Relaxed structures from a DFT study of NH2 adsorbed on Ru(10-15) precovered with 1.8 PhEt per nm²

They can include metastable forms and reference structures, such as a clean host or a free molecule. Learned potentials proposed many of the starting structures, and made any amorphous part.

A slab (C24H32NRu100), relaxed in rev-vdW-DF2 with the first 50 atoms held:
157
Lattice="14.2115 0 0 -6.4626 11.9131 0 0 0 25" pbc="T T F"
Ru 7.378 0.919 6
Ru 6.086 3.301 6
Ru 4.793 5.684 6
Ru 3.501 8.067 6
Ru 2.208 10.449 6
Ru 0.273 0.148 6.134
Ru -1.02 2.53 6.134
Ru -2.312 4.913 6.134
Ru -3.605 7.296 6.134
Ru -4.897 9.678 6.134
Ru 4.793 1.058 6.803
Ru 3.501 3.441 6.803
Ru 2.208 5.824 6.803
Ru 0.916 8.206 6.803
Ru -0.377 10.589 6.803
Ru 11.899 0.287 6.937
Ru 10.607 2.67 6.937
Ru 9.314 5.053 6.937
Ru 8.022 7.435 6.937
Ru 6.729 9.818 6.937
Ru 2.208 1.198 7.607
Ru 0.916 3.581 7.607
Ru -0.377 5.963 7.607
Ru -1.669 8.346 7.607
Ru -2.962 10.729 7.607
Ru 9.314 0.427 7.741
Ru 8.022 2.81 7.741
Ru 6.729 5.192 7.741
Ru 5.437 7.575 7.741
Ru 4.144 9.957 7.741
Ru -0.377 1.338 8.411
Ru -1.669 3.72 8.411
Ru -2.962 6.103 8.411
Ru -4.254 8.485 8.411
Ru -5.547 10.868 8.411
Ru 6.729 0.567 8.544
Ru 5.437 2.949 8.544
Ru 4.144 5.332 8.544
Ru 2.852 7.714 8.544
Ru 1.559 10.097 8.544
Ru 11.25 1.477 9.214
Ru 9.957 3.86 9.214
Ru 8.665 6.242 9.214
Ru 7.372 8.625 9.214
Ru 6.08 11.008 9.214
Ru 4.144 0.706 9.348
Ru 2.852 3.089 9.348
Ru 1.559 5.471 9.348
Ru 0.267 7.854 9.348
Ru -1.026 10.237 9.348
Ru 8.67 1.62 10.006
Ru 7.38 4.008 10.006
Ru 6.089 6.382 10.008
Ru 4.79 8.769 10.014
Ru 3.495 11.146 10.025
Ru 1.571 0.85 10.13
Ru 0.277 3.232 10.13
Ru -1.019 5.613 10.114
Ru -2.304 8.005 10.131
Ru -3.599 10.38 10.117
Ru 6.089 1.763 10.779
Ru 4.792 4.139 10.787
Ru 3.492 6.53 10.784
Ru 2.204 8.901 10.774
Ru 0.917 11.292 10.776
Ru 11.889 3.362 10.918
Ru 10.601 5.739 10.922
Ru 8.021 10.516 10.948
Ru 13.184 0.965 10.957
Ru 9.294 8.142 10.952
Ru 3.481 1.895 11.642
Ru 2.19 4.279 11.617
Ru 0.889 6.648 11.637
Ru -0.41 9.04 11.611
Ru 10.586 1.115 11.712
Ru 9.283 3.492 11.736
Ru 7.995 5.876 11.73
Ru 6.698 8.252 11.72
Ru 5.416 10.66 11.702
Ru -1.689 11.408 11.651
Ru 0.897 2.003 12.327
Ru -1.726 6.821 12.329
Ru -2.985 9.153 12.327
Ru -4.241 11.575 12.313
Ru 7.972 1.267 12.449
Ru -0.418 4.425 12.374
Ru 5.422 6.025 12.45
Ru 6.672 3.637 12.469
Ru 4.114 8.349 12.462
Ru 2.827 10.791 12.566
Ru 12.596 2.218 13.125
Ru 11.241 4.604 13.125
Ru 9.991 6.97 13.065
Ru 5.456 1.465 13.21
Ru 8.744 9.332 13.169
Ru 7.453 11.711 13.164
Ru 4.206 3.763 13.278
Ru 2.878 6.202 13.275
Ru 1.571 8.473 13.27
Ru 0.223 11.023 13.311
C -0.45 4.549 14.598
H 6.031 8.903 14.628
C 2.77 11.427 14.723
H 9.929 0.356 14.788
H 0.52 5.025 14.788
N 3.497 4.956 14.845
C -1.627 5.384 14.824
C 6.912 9.511 14.849
H 4.384 9.987 14.813
C 3.305 10.107 14.758
C -0.58 3.127 14.922
H -1.462 6.467 14.923
H -3.027 11.681 14.937
H 8.481 4.791 15.131
C 6.766 10.931 15.059
H 2.256 1.913 15.232
H 8.062 1.9 15.201
H 0.333 2.598 15.191
C 12.361 2.564 15.249
C 11.196 3.423 15.214
C 8.113 8.826 15.17
C 2.484 8.977 15.161
C 1.387 11.677 15.16
C 11.331 4.849 15.27
H 10.211 6.687 15.281
H 5.783 11.339 15.301
H 5.563 1.56 15.407
H 2.75 4.529 15.404
H 8.094 7.753 15.357
C 1.083 9.198 15.355
C -4.914 9.613 15.361
C 0.555 10.544 15.421
C -6.26 11.683 15.374
H 10.232 2.979 15.46
H 4.216 5.319 15.475
C -4.998 11.033 15.457
H 2.978 8.108 15.6
H -3.978 9.131 15.649
H 0.109 0.773 15.781
H 12.285 1.605 15.769
H 0.474 8.399 15.789
C -3.734 11.786 15.79
C 7.659 1.101 15.853
C 10.288 5.747 15.897
H -0.402 10.689 15.933
C 2.568 1.35 16.127
C 8.904 5.133 16.089
C 6.252 1.471 16.281
H 3.526 1.775 16.453
H 8.213 5.871 16.523
H -3.245 11.254 16.629
H 8.309 1.082 16.753
H 6.239 2.453 16.776
H 8.944 4.28 16.783
H 1.837 1.513 16.935
H 10.677 6.106 16.871
H 5.81 0.729 16.964

A slab (C24H32NRu100), relaxed in rev-vdW-DF2 with the first 50 atoms held:
157
Lattice="14.2115 0 0 -6.4626 11.9131 0 0 0 25" pbc="T T F"
Ru 7.378 0.919 6
Ru 6.086 3.301 6
Ru 4.793 5.684 6
Ru 3.501 8.067 6
Ru 2.208 10.449 6
Ru 0.273 0.148 6.134
Ru -1.02 2.53 6.134
Ru -2.312 4.913 6.134
Ru -3.605 7.296 6.134
Ru -4.897 9.678 6.134
Ru 4.793 1.058 6.803
Ru 3.501 3.441 6.803
Ru 2.208 5.824 6.803
Ru 0.916 8.206 6.803
Ru -0.377 10.589 6.803
Ru 11.899 0.287 6.937
Ru 10.607 2.67 6.937
Ru 9.314 5.053 6.937
Ru 8.022 7.435 6.937
Ru 6.729 9.818 6.937
Ru 2.208 1.198 7.607
Ru 0.916 3.581 7.607
Ru -0.377 5.963 7.607
Ru -1.669 8.346 7.607
Ru -2.962 10.729 7.607
Ru 9.314 0.427 7.741
Ru 8.022 2.81 7.741
Ru 6.729 5.192 7.741
Ru 5.437 7.575 7.741
Ru 4.144 9.957 7.741
Ru -0.377 1.338 8.411
Ru -1.669 3.72 8.411
Ru -2.962 6.103 8.411
Ru -4.254 8.485 8.411
Ru -5.547 10.868 8.411
Ru 6.729 0.567 8.544
Ru 5.437 2.949 8.544
Ru 4.144 5.332 8.544
Ru 2.852 7.714 8.544
Ru 1.559 10.097 8.544
Ru 11.25 1.477 9.214
Ru 9.957 3.86 9.214
Ru 8.665 6.242 9.214
Ru 7.372 8.625 9.214
Ru 6.08 11.008 9.214
Ru 4.144 0.706 9.348
Ru 2.852 3.089 9.348
Ru 1.559 5.471 9.348
Ru 0.267 7.854 9.348
Ru -1.026 10.237 9.348
Ru 8.67 1.621 10.012
Ru 7.382 4.003 10.004
Ru 6.083 6.381 10.001
Ru 4.787 8.764 10.011
Ru 3.497 11.149 10.015
Ru 1.569 0.844 10.128
Ru 0.276 3.24 10.114
Ru -1.016 5.622 10.135
Ru -2.309 7.996 10.119
Ru -3.601 10.384 10.133
Ru 6.085 1.764 10.782
Ru 4.792 4.132 10.791
Ru 3.49 6.529 10.786
Ru 2.211 8.91 10.764
Ru 0.91 11.287 10.78
Ru 13.177 0.984 10.916
Ru 11.893 3.36 10.922
Ru 9.313 8.13 10.947
Ru 10.589 5.759 10.954
Ru 8.011 10.497 10.957
Ru 2.2 4.283 11.613
Ru 0.89 6.652 11.636
Ru -0.408 9.016 11.629
Ru -1.697 11.41 11.648
Ru 10.592 1.115 11.726
Ru 3.477 1.894 11.657
Ru 9.295 3.499 11.726
Ru 7.991 5.866 11.707
Ru 6.693 8.272 11.704
Ru 5.419 10.64 11.705
Ru -0.421 4.444 12.331
Ru -1.714 6.781 12.34
Ru -2.952 9.191 12.32
Ru -4.292 11.517 12.34
Ru 0.885 2.045 12.354
Ru 5.411 6.023 12.443
Ru 7.973 1.27 12.453
Ru 6.677 3.627 12.473
Ru 4.112 8.347 12.465
Ru 2.847 10.808 12.554
Ru 12.526 2.224 13.133
Ru 11.291 4.593 13.073
Ru 7.417 11.767 13.122
Ru 5.459 1.458 13.213
Ru 9.998 6.944 13.166
Ru 8.702 9.319 13.168
Ru 4.248 3.748 13.296
Ru 2.869 6.184 13.274
Ru 1.603 8.484 13.288
Ru 0.231 10.981 13.279
H 7.03 6.591 14.525
C 0.95 2.131 14.561
H 9.653 0.649 14.745
H 1.966 2.504 14.735
C -0.155 3.057 14.748
C 3.473 10.407 14.684
H 4.563 10.494 14.714
C 2.686 11.594 14.71
H 0.081 4.134 14.787
N 3.468 4.931 14.838
C 7.931 7.155 14.786
C 0.705 0.728 14.907
C 7.818 8.563 15.012
C 9.116 6.433 15.085
H 6.824 8.995 15.146
C 2.876 9.128 15.063
H -1.971 9.163 15.089
C 1.286 11.538 15.113
H 1.574 0.144 15.199
C 13.605 0.277 15.247
C 12.774 2.644 15.242
H -2.435 4.561 15.194
H 9.061 5.352 15.22
C 12.516 1.234 15.25
H -3 11.38 15.32
H 9.89 2.85 15.362
H 2.71 4.501 15.38
C 10.306 7.179 15.384
H 3.552 8.333 15.394
C 1.495 9.042 15.414
C 9.003 9.281 15.401
C 0.698 10.254 15.352
H 4.171 5.289 15.49
C -3.969 8.599 15.515
H 7.304 0.521 15.553
H 11.545 0.883 15.599
H -3.008 6.672 15.742
H -0.271 10.218 15.848
H -5.292 10.281 15.815
H 6.996 11.244 15.778
C 11.85 3.662 15.874
H -0.05 7.63 15.901
C -2.7 9.309 15.912
H 1.591 6.994 16.039
C 0.971 7.884 16.237
C -2.809 10.795 16.234
C 10.456 3.172 16.252
H 9.889 3.978 16.74
H -1.867 11.173 16.66
H -1.857 4.072 16.771
H -2.279 8.763 16.777
H 10.506 2.334 16.962
H -3.598 11.004 16.973
C 0.967 8.198 17.741
H 0.331 9.068 17.965
H 1.983 8.426 18.096
H 0.586 7.343 18.319

A slab (C24H32NRu100), relaxed in rev-vdW-DF2 with the first 50 atoms held:
157
Lattice="14.2115 0 0 -6.4626 11.9131 0 0 0 25" pbc="T T F"
Ru 7.378 0.919 6
Ru 6.086 3.301 6
Ru 4.793 5.684 6
Ru 3.501 8.067 6
Ru 2.208 10.449 6
Ru 0.273 0.148 6.134
Ru -1.02 2.53 6.134
Ru -2.312 4.913 6.134
Ru -3.605 7.296 6.134
Ru -4.897 9.678 6.134
Ru 4.793 1.058 6.803
Ru 3.501 3.441 6.803
Ru 2.208 5.824 6.803
Ru 0.916 8.206 6.803
Ru -0.377 10.589 6.803
Ru 11.899 0.287 6.937
Ru 10.607 2.67 6.937
Ru 9.314 5.053 6.937
Ru 8.022 7.435 6.937
Ru 6.729 9.818 6.937
Ru 2.208 1.198 7.607
Ru 0.916 3.581 7.607
Ru -0.377 5.963 7.607
Ru -1.669 8.346 7.607
Ru -2.962 10.729 7.607
Ru 9.314 0.427 7.741
Ru 8.022 2.81 7.741
Ru 6.729 5.192 7.741
Ru 5.437 7.575 7.741
Ru 4.144 9.957 7.741
Ru -0.377 1.338 8.411
Ru -1.669 3.72 8.411
Ru -2.962 6.103 8.411
Ru -4.254 8.485 8.411
Ru -5.547 10.868 8.411
Ru 6.729 0.567 8.544
Ru 5.437 2.949 8.544
Ru 4.144 5.332 8.544
Ru 2.852 7.714 8.544
Ru 1.559 10.097 8.544
Ru 11.25 1.477 9.214
Ru 9.957 3.86 9.214
Ru 8.665 6.242 9.214
Ru 7.372 8.625 9.214
Ru 6.08 11.008 9.214
Ru 4.144 0.706 9.348
Ru 2.852 3.089 9.348
Ru 1.559 5.471 9.348
Ru 0.267 7.854 9.348
Ru -1.026 10.237 9.348
Ru 8.664 1.615 10.028
Ru 7.379 4.002 10.008
Ru 6.085 6.39 10.006
Ru 4.8 8.766 10.008
Ru 3.498 11.151 10.009
Ru 1.566 0.848 10.117
Ru 0.282 3.235 10.135
Ru -1.018 5.611 10.126
Ru -2.308 7.996 10.114
Ru -3.597 10.387 10.131
Ru 6.089 1.763 10.768
Ru 4.792 4.135 10.783
Ru 3.494 6.533 10.786
Ru 2.21 8.909 10.782
Ru 0.909 11.287 10.784
Ru 13.192 0.984 10.942
Ru 10.593 5.743 10.916
Ru 9.304 8.119 10.923
Ru 11.891 3.347 10.953
Ru 8.004 10.527 10.951
Ru 3.469 1.883 11.634
Ru 2.2 4.274 11.618
Ru 0.893 6.655 11.649
Ru -0.404 9.038 11.646
Ru -1.703 11.417 11.611
Ru 10.581 1.128 11.704
Ru 9.29 3.497 11.716
Ru 7.987 5.867 11.743
Ru 6.703 8.261 11.731
Ru 5.413 10.635 11.716
Ru 0.93 2.049 12.314
Ru -0.398 4.387 12.328
Ru -3.017 9.201 12.325
Ru -4.276 11.528 12.328
Ru 5.425 6.028 12.444
Ru -1.717 6.803 12.368
Ru 6.663 3.657 12.46
Ru 4.103 8.38 12.47
Ru 2.826 10.758 12.452
Ru 7.997 1.248 12.576
Ru 11.302 4.591 13.125
Ru 9.951 6.985 13.124
Ru 8.702 9.352 13.065
Ru 12.61 2.173 13.156
Ru 1.632 8.547 13.211
Ru 7.45 11.713 13.174
Ru 5.372 1.481 13.282
Ru 4.175 3.805 13.275
Ru 2.867 6.238 13.277
Ru 0.294 10.85 13.295
C -1.702 6.925 14.586
H 4.736 11.292 14.633
H 9.518 0.535 14.85
C 8.434 0.608 14.773
C 7.858 1.911 14.754
H 8.517 2.782 14.809
H -0.73 7.4 14.752
C -2.885 7.748 14.819
N 3.584 5.056 14.85
C -1.809 5.504 14.907
H -2.731 8.832 14.923
C 5.624 11.889 14.852
H 2.298 1.832 15.039
C 11.949 1.397 15.068
C 6.456 2.079 15.125
H -0.879 4.985 15.147
H 7.238 7.115 15.133
H 1.306 3.283 15.21
C 9.967 5.769 15.215
C 6.817 11.187 15.178
C 1.214 11.34 15.209
C 0.266 0.044 15.342
C 0.2 1.466 15.329
H 10.974 1.81 15.335
C -1.061 2.141 15.316
C 11.143 4.926 15.253
C 10.079 7.199 15.266
H 8.948 9.026 15.295
C 5.661 0.923 15.387
H 4.315 5.49 15.419
H 1.18 8.404 15.427
H 6.785 10.114 15.366
C -0.206 11.517 15.36
H 6.133 3.056 15.49
H 2.861 4.678 15.471
H 9.009 5.312 15.467
H 2.968 10.15 15.547
C 1.449 2.261 15.601
H -5.256 11.476 15.617
H -1.101 3.143 15.742
H 11.084 3.968 15.776
H -0.792 10.705 15.804
H 4.687 1.039 15.873
C 9.033 8.085 15.906
C 2 10.344 16.045
C 7.652 7.462 16.094
C 1.334 9.009 16.351
H 6.953 8.196 16.522
H 7.695 6.61 16.789
H 0.347 9.123 16.825
H 9.419 8.436 16.883
H 1.967 8.403 17.014
H 2.239 10.846 17.005
C 1.781 2.3 17.101
H 2.704 2.873 17.28
H 1.936 1.285 17.497
H 0.969 2.766 17.679

A slab (C24H32NRu100), relaxed in rev-vdW-DF2 with the first 50 atoms held:
157
Lattice="14.2115 0 0 -6.4626 11.9131 0 0 0 25" pbc="T T F"
Ru 7.378 0.919 6
Ru 6.086 3.301 6
Ru 4.793 5.684 6
Ru 3.501 8.067 6
Ru 2.208 10.449 6
Ru 0.273 0.148 6.134
Ru -1.02 2.53 6.134
Ru -2.312 4.913 6.134
Ru -3.605 7.296 6.134
Ru -4.897 9.678 6.134
Ru 4.793 1.058 6.803
Ru 3.501 3.441 6.803
Ru 2.208 5.824 6.803
Ru 0.916 8.206 6.803
Ru -0.377 10.589 6.803
Ru 11.899 0.287 6.937
Ru 10.607 2.67 6.937
Ru 9.314 5.053 6.937
Ru 8.022 7.435 6.937
Ru 6.729 9.818 6.937
Ru 2.208 1.198 7.607
Ru 0.916 3.581 7.607
Ru -0.377 5.963 7.607
Ru -1.669 8.346 7.607
Ru -2.962 10.729 7.607
Ru 9.314 0.427 7.741
Ru 8.022 2.81 7.741
Ru 6.729 5.192 7.741
Ru 5.437 7.575 7.741
Ru 4.144 9.957 7.741
Ru -0.377 1.338 8.411
Ru -1.669 3.72 8.411
Ru -2.962 6.103 8.411
Ru -4.254 8.485 8.411
Ru -5.547 10.868 8.411
Ru 6.729 0.567 8.544
Ru 5.437 2.949 8.544
Ru 4.144 5.332 8.544
Ru 2.852 7.714 8.544
Ru 1.559 10.097 8.544
Ru 11.25 1.477 9.214
Ru 9.957 3.86 9.214
Ru 8.665 6.242 9.214
Ru 7.372 8.625 9.214
Ru 6.08 11.008 9.214
Ru 4.144 0.706 9.348
Ru 2.852 3.089 9.348
Ru 1.559 5.471 9.348
Ru 0.267 7.854 9.348
Ru -1.026 10.237 9.348
Ru 8.671 1.62 10.006
Ru 7.38 4.008 10.006
Ru 6.089 6.382 10.008
Ru 4.79 8.769 10.014
Ru 3.495 11.146 10.025
Ru 1.571 0.85 10.13
Ru 0.277 3.231 10.13
Ru -1.019 5.613 10.114
Ru -2.304 8.004 10.131
Ru -3.599 10.38 10.117
Ru 6.089 1.763 10.778
Ru 4.792 4.139 10.787
Ru 3.492 6.529 10.784
Ru 2.204 8.901 10.774
Ru 0.918 11.292 10.776
Ru 11.889 3.361 10.917
Ru 10.602 5.739 10.922
Ru 8.021 10.516 10.948
Ru 13.184 0.965 10.957
Ru 9.295 8.142 10.952
Ru 3.481 1.895 11.642
Ru 2.191 4.279 11.616
Ru 0.889 6.648 11.637
Ru -0.41 9.04 11.611
Ru 10.586 1.115 11.712
Ru 9.284 3.492 11.737
Ru 7.995 5.876 11.73
Ru 6.698 8.252 11.72
Ru 5.417 10.66 11.702
Ru -1.688 11.408 11.651
Ru 0.897 2.003 12.327
Ru -1.726 6.821 12.329
Ru -2.985 9.153 12.326
Ru -4.24 11.575 12.313
Ru 7.973 1.267 12.45
Ru -0.418 4.425 12.373
Ru 6.672 3.637 12.469
Ru 5.423 6.025 12.45
Ru 4.115 8.348 12.463
Ru 2.828 10.789 12.565
Ru 12.596 2.218 13.125
Ru 11.242 4.604 13.125
Ru 9.991 6.969 13.065
Ru 5.457 1.464 13.209
Ru 8.745 9.332 13.169
Ru 7.454 11.712 13.165
Ru 4.208 3.762 13.279
Ru 2.879 6.201 13.275
Ru 1.57 8.472 13.27
Ru 0.225 11.022 13.311
C -0.445 4.547 14.596
H 6.042 8.898 14.638
C 2.784 11.411 14.722
H 9.951 0.333 14.786
H 0.526 5.022 14.784
N 3.497 4.954 14.844
C -1.62 5.386 14.821
H 4.382 9.954 14.816
C 3.304 10.086 14.762
C -0.579 3.127 14.922
H -1.453 6.469 14.917
C 6.922 9.509 14.854
H -3.024 11.692 14.923
H 8.489 4.79 15.144
C 6.772 10.929 15.062
H 2.257 1.921 15.227
H 8.082 1.898 15.174
H 0.332 2.596 15.191
C 12.36 2.567 15.249
C 11.198 3.43 15.215
C 8.125 8.829 15.174
C 2.472 8.965 15.166
C 1.402 11.675 15.157
C 11.337 4.855 15.269
H 10.217 6.694 15.271
H 5.788 11.335 15.305
H 5.579 1.536 15.407
H 2.75 4.526 15.403
H 8.11 7.756 15.363
C 1.071 9.201 15.354
C -4.904 9.619 15.359
C 0.559 10.553 15.423
C -6.255 11.685 15.373
H 10.232 2.989 15.464
H 4.216 5.317 15.475
C -4.991 11.039 15.454
H 2.955 8.092 15.609
H -3.965 9.14 15.644
H 0.112 0.775 15.781
C 7.684 1.107 15.838
H 12.283 1.608 15.77
H 0.453 8.408 15.785
C -3.726 11.794 15.781
C 10.297 5.758 15.894
H -0.395 10.71 15.937
C 2.576 1.358 16.12
C 8.915 5.144 16.097
C 6.28 1.481 16.274
H 3.536 1.784 16.439
H 8.223 5.885 16.525
H -3.232 11.263 16.616
H 8.342 1.097 16.733
H 6.266 2.478 16.739
H 8.959 4.298 16.801
H 1.85 1.52 16.933
H 10.69 6.125 16.863
H 5.852 0.758 16.985
